Simulation summary

Within r2SCAN, Ga4Ir4Sr3 (space group I-43m, cubic) is found to have a formation enthalpy of -0.63 eV atom⁻¹.

ScTeO3F (space group Pnna, orthorhombic) was studied in r2SCAN, where its formation enthalpy equals -2.60 eV atom⁻¹.

Within r2SCAN, CaGeTe2 (space group Pm, monoclinic) is found to have a formation enthalpy of -0.95 eV atom⁻¹.

CrB (space group Cmcm) was studied in r2SCAN, where its formation enthalpy equals -0.42 eV atom⁻¹. Experimentally, it has a formation enthalpy of -75.31 kJ/mol (298 K).